First-principles data

crystal & functional & remark & reaction energy (each species adsorbed separately) [eV] \\
\hline
Cu(CH3)(a) → Cu(a) + CH3(a) on the (111) face of copper & RPBE//rev-vdW-DF2 & this method puts whole depositions too far uphill & 0.45 \\